When the gas-phase reaction GeF4 → GeF3 + F is calculated with PBE0-D3(BJ), the BDE_298 is 498.4 kJ/mol and the ΔS_rxn at 298 K and 1 bar is 156 J/(mol K).
We ran ωB97M-V//ωB97X-D3(BJ) on the gas-phase dissociation RhMe(CO)2⁺ → Rh(CO)2⁺ + CH3 (remark: not checked against measurements; a ground state's spin is unsure) and found that its E_diss at 0 K is 2.25 eV.
We ran harmonic transition-state theory on optB88-vdW//rev-vdW-DF2 on the dissociation of adsorbed RuI2 into adsorbed RuI and I on Ru(0001) (remark: the same calculation in rev-vdW-DF2 missed its lab check on barriers; a pose with a barely broken bond is lower) and found that its base-10 logarithm of the per-site reverse rate constant in s⁻¹ at 300 °C and unit coverages is 11.2.
When V(C) in β-SiC (3C polytype, charge +1, spin 1/2, about Cs symmetry, nucleus: Si with 4 C at 1.88 to 1.89 Å, 5.44 Å from the atom with the most spin, mean of 4 alike) is calculated with DD-PBE0 on HSE06 geometries (remark: the isotropic part lacks core polarization), the isotropic hyperfine interaction with the ²⁹Si nucleus is -9.77 MHz and the A_dip(²⁹Si) (A∥ = A_iso + 2A_dip) is -1.24 MHz.
We ran transition-state theory with Eckart tunneling on r2SCAN-D4//ωB97X-D3(BJ) on the addition channel of the gas-phase MoO2I2 + SiH4 reaction leading to MoO(SiH3)(OH)I2 (remark: not checked against measurements; may be far slower at low pressure) and found that its log10 of the high-pressure-limit rate constant (cm³ molecule⁻¹ s⁻¹) at 100 °C is -36.7, its log10 of the high-pressure-limit rate constant (cm³ molecule⁻¹ s⁻¹) at 200 °C is -31.9, its log10 of the high-pressure-limit rate constant (cm³ molecule⁻¹ s⁻¹) at 300 °C is -28.6 and its log10 of the high-pressure-limit rate constant (cm³ molecule⁻¹ s⁻¹) at 400 °C is -26.2.
When fluorite CoSi2(110) with a flat, clean surface (primitive surface cell) is calculated with LAK + Boltzmann transport (remark: the same calculation in r2SCAN missed its lab check on pure metals; the bare face reconstructs in a wider cell), the diffusivity of surface scattering, 1 - p (0 if perfectly specular) is 0.247, the direction-averaged (ρ − ρ_bulk)·d per surface of a thick film is 4.35 μΩ cm nm, the excess resistivity × film thickness per surface, thick-film limit, for current flow along [1-10] is 0.91 μΩ cm nm, the excess resistivity × film thickness per surface, thick-film limit, for current flow along [001] is 7.79 μΩ cm nm, the fraction of drift momentum lost in electron scattering, 1 - p, before relaxation (0 if specular) is 0.226 and the thickness-normalised excess resistivity Δρ·d for one surface of a thick film, 100% diffuse scattering is 17.57 μΩ cm nm.
We ran CCSD(T)//ωB97X-D3(BJ) on the gas-phase dissociation Ir(EtCp) → Ir + EtCp (remark: not checked against measurements; some of this molecule's thresholds have a large triples correction; includes a large, rough spin-orbit shift) and found that its BDE(0 K) is 3.10 eV.
We ran DD-PBE0 on HSE06 geometries on V(Y) in cubic Y2O3 [Ia-3] (charge +1, spin 1, on the Y site with 6 O at a mean 2.28 Å, about C1 symmetry, nucleus: O with 4 Y at 2.29 to 2.31 Å, 6.38 Å from the atom with the most spin, mean of 2 alike) (remark: the state is in doubt) and found that its ¹⁷O A_iso is -1.52 MHz, its axial component of the ¹⁷O hyperfine tensor, (A∥ − A_iso)/2 is -1.46 MHz, its CQ(¹⁷O) is 0.94 MHz and its integrated spin magnetization in the atom's Voronoi volume is 0.015 electrons.
When interstitial O in a stack of amorphous HfO2 and amorphous SiO2 between TiN(001) electrodes with 1.7 more O per nm² (10.5 Å from the electrode's outer plane at interface 1 (with the amorphous HfO2) and 1.7 Å from the boundary between the oxides, in the amorphous HfO2, 8.6×10¹³ per cm²) is calculated with r2SCAN (remark: one site in one model; the defect moves or rebonds away from this site; includes a wider rearrangement of the stack; only one void was searched; not checked against measurements), the E_form (EF = electrode Fermi level, μ referenced to molecular O2) is -5.63 eV.
We ran ωB97M-V//PBE0-D3(BJ) on the gas-phase reaction Mo(NtBu)2Br2 → Mo(NtBu)2Br + Br and found that its BDE_298 is 332.4 kJ/mol, its ΔG (298 K, 1 bar) is 287 kJ/mol, its ΔG (500 K, 1 bar) is 255 kJ/mol and its ΔG (700 K, 1 bar) is 224 kJ/mol.
We ran HSE06 on a C atom (bonded to 3 Si at 1.79 to 1.80 Å; 2.0 Å from the defect's centre; 5.9 Å into the 4H-SiC from the interface at the C face (000-1) of 4H-SiC) at a Si vacancy (charge -2; spin moment 2 μB; 3.9 Å into the 4H-SiC from the interface at the C face (000-1) of 4H-SiC) in a stack of model 4 of the polar SiO2/4H-SiC interfaces (remark: one small model of the interface) and found that its C IAO charge (ground state) is -1.16 e.
When the reaction O-H* + Ta(NMe2)5 → O-Ta(NMe2)4* + HNMe2 (Ta(NMe2)5 = pentakis(dimethylamido)tantalum) at a full inhibitor layer of acetic acid (bound by AcOH + OH* → C2H3O2* + H2O; 0.7 per nm²) on methylated amorphous SiO2 with 2.8 Si-CH3/nm² and 1.4 OH/nm² (model of SiOCH) (1.45 nm² cell, gas at 10 Pa) is calculated with transition-state theory on r2SCAN+rVV10 (remark: not checked against measurements; one patch of a glass that a learned potential made; the slab may have a lower form; with estimated vibrations), the log10 of net reaction events per site per second at 150 °C, disregarding competing reactions is -5.8, the log10 of net reaction events per site per second at 250 °C, disregarding competing reactions is -5.0 and the log10 of net reaction events per site per second at 350 °C, disregarding competing reactions is -4.5.
We ran HSE06 on r2SCAN geometries on an H atom (neighbours Ga at 1.55 Å (which has 4 O); nearest O at 2.55 and 2.63 Å) at interstitial H (charge -1; as H on metal; nearest metals Ga at 1.6 Å, In at 2.6 Å, Zn at 2.7 Å, In at 3.4 Å and Ga at 3.6 Å) in a-InGaZnO4 (low density, 4.75 g/cc) (remark: such values missed their lab check, which had only other elements; a learned potential made the glass; usually not the lowest form at this charge) and found that its electric quadrupole coupling constant C_Q of the ²H nucleus is 0.070 MHz and its EFG tensor asymmetry is 0.09.
When the reaction Ru(EtCp)2 → C14H17Ru* + H* (by C-H scission, on the surface's metal atoms; Ru(EtCp)2 = bis(ethylcyclopentadienyl)ruthenium) at a full inhibitor layer of butanal (bound by butanal → C4H7O* + ½ H2; 5.6 per nm²), less one molecule per cell, on bare TiN(100) (1.78 nm² cell) is calculated with r2SCAN+rVV10 (remark: not checked against measurements), the E(adsorbed products) − E(separated reactants) is 1.59 eV.
When (cyclopentadienyl)tris(dimethylamido)hafnium adsorbed on a full inhibitor layer of ethanol (bound by EtOH → C2H5O* + ½ H2; 6.7 per nm²), less one molecule per cell, on clean (110) surface of tungsten (1.48 nm² cell) is calculated with optB88-vdW//r2SCAN+rVV10 (remark: not checked against measurements; its electronic state is in doubt; the reference layer relaxed to a lower form), the energy of molecular adsorption, with negative values meaning bound is -0.99 eV.
We ran LAK on r2SCAN geometries on an O atom (bonded to 3 Ga at 1.86 to 1.91 Å) in amorphous gallium-zinc oxide (5:1 Ga:Zn) (defect-free, quenched sample 2) (remark: such values missed their lab check; a learned potential made the glass) and found that its electric quadrupole coupling constant C_Q of the O-17 nucleus is 5.36 MHz.
We ran B2GP-PLYP-D3(BJ)//ωB97X-D3(BJ) on dissociative ionization of gaseous GeBr3 into GeBr2 + Br⁺ + 2 e⁻ by electron impact (remark: not checked against measurements) and found that its thermochemical threshold Eth(0 K) is 13.17 eV.
We ran PBE0-D3(BJ)//ωB97X-D3(BJ) on the gas-phase dissociative ionization e⁻ + ZrF4(NHMe2) → ZrF3(NHMe2) + F⁺ + 2 e⁻ (remark: not checked against measurements) and found that its thermochemical threshold Eth(0 K) is 24.03 eV.
We ran ωB97M-V//ωB97X-D3(BJ) on the gas-phase dissociative ionization e⁻ + NiCl2(NCMe) → NiCl2 + MeCN⁺ + 2 e⁻ (NCMe: acetonitrile) (remark: not checked against measurements) and found that its thermochemical threshold Eth(0 K) is 12.77 eV.
When an O atom (bonded to 1 In and 3 Zn; 3.43 Å from the defect) at interstitial H (charge -1; as a hydroxyl; nearest metals Zn at 2.4 Å, Ga at 2.4 Å, Zn at 2.6 Å, Ga at 2.9 Å and Zn at 3.2 Å) in a-In–Ga–Zn–O with cation ratio In:Ga:Zn = 1:3:6 is calculated with r2SCAN (remark: such values missed their lab check; a learned potential made the glass; it may ionize in a larger cell; metals trap two of the electrons, and in HSE06 such forms are almost never as stable as charge +1), the electric quadrupole coupling constant C_Q of the O-17 nucleus is 1.96 MHz and the EFG tensor asymmetry is 0.40.
We ran r2SCAN+rVV10//rev-vdW-DF2 on the reaction TaCp(CO)4(g) + 5/3 [AlH(CH3)2]3(g) → Al3Ta(s) + 2 Al(CH3)3(g) + CpH(g) + 4 CO(g) + 4 CH4(g) (remark: this method missed its lab check, putting depositions too far uphill) and found that its ZPE-uncorrected reaction energy (electronic energies only) is 2.18 eV, its Gibbs free energy of reaction at 200 °C and 1 bar partial pressure of each gas is -3.06 eV, its Gibbs free energy of reaction at 300 °C and 1 bar partial pressure of each gas is -4.14 eV and its Gibbs free energy of reaction at 400 °C and 1 bar partial pressure of each gas is -5.18 eV.
We ran rev-vdW-DF2 on SiCl2CH3 adsorbed on Si-terminated NiSi2(111) and found that its q_ads (Bader) is -0.09 e, its ΔΦ (after minus before adsorption) at one adsorbate per 1.15 nm² is 0.03 eV and its highest unscaled harmonic adsorbate frequency ω_max is 3030 1/cm.
When cyclo[CCHCHCHCHCH]_ads → cyclo[CCCHCHCHCH]_ads + H_ads at the molybdenum (321) surface is calculated with optB88-vdW//rev-vdW-DF2 (remark: not checked against measurements), the ΔrE for separately adsorbed species is -0.59 eV.
We ran r2SCAN-D4//ωB97X-D3(BJ) on the gas-phase dissociative ionization e⁻ + Hnacnac → CH3NC(CH3)CHC(CH3)NH + CH3⁺ + 2 e⁻ (parent molecule: N,N'-dimethyl-2,4-pentanediimine (enamine)) and found that its thermochemical threshold Eth(0 K) is 13.02 eV.
We ran r2SCAN+rVV10 on polar orthorhombic (Pca21) HfO2 with Nd on 6.25% of the cation sites and compensating vacancies on 1.56% of the O sites (stress-free, one quasi-random Hf30Nd2O63 cell, uniform polarization reversal through the tetragonal structure) (remark: the tetragonal structure is distorted) and found that its mean distance moved by the anions relative to the cations is 0.533 angstrom and its Z* of an anion averaged over its travel is -1.94 e.
When N(O) in sinoite (Si2N2O) (charge -1, Cs symmetry, atom: the defect's N, with 2 Si as neighbours) is calculated with r2SCAN, the ∠(Si–N–Si) is 139 deg.
We ran CCSD(T)//ωB97X-D3(BJ) on the gas-phase protolysis MoOF4 + HN(CH3)2 → MoO(N(CH3)2)F3 + HF (remark: the same calculation in ωB97M-V missed its lab check on activation energies; its basis overbinds saddles with such heavy atoms, so the barrier is probably too low) and found that its enthalpy of activation at 298 K (singlet pathway, from separated reactants) is 9.3 kJ/mol.
We ran ωB97M-V//ωB97X-D3(BJ) (ωB97X-V for some structures) on the addition channel of the gas-phase WOF4 + CH3OH reaction leading to W(CH3O)(OH)F4 and found that its Eckart-barrier tunneling enhancement factor at the highest saddle point at 100 °C is 4.7, its Eckart-barrier tunneling enhancement factor at the highest saddle point at 200 °C is 2.5, its Eckart-barrier tunneling enhancement factor at the highest saddle point at 300 °C is 1.8 and its Eckart-barrier tunneling enhancement factor at the highest saddle point at 400 °C is 1.5.
We ran RPBE//PBE0-D3(BJ) on the gas-phase reaction Rh(CH2CHCHCH2)Cp → RhCp + CH2CHCHCH2 (remark: not checked against measurements) and found that its molar reaction enthalpy at 298 K is 277.9 kJ/mol.
We ran ωB97M-V//ωB97X-D3(BJ) on the gas-phase reaction IrF4⁻ → IrF3 + F⁻ (remark: not checked against measurements) and found that its E_diss at 0 K is 4.74 eV.
We ran RPBE//rev-vdW-DF2 on the reaction SiH2CH3* → CH3* + SiH2* on Sc/Si-terminated ScSi(010) (axes c < a < b) (remark: not checked against measurements; the program warned about an electronic state) and found that its ΔrE for separately adsorbed species is 0.26 eV.
We ran RPBE on CdTe [F-43m] (in tension along [111], other stresses relaxed) (remark: not checked against measurements) and found that its critical engineering strain εc at peak tensile stress is 12.5 %.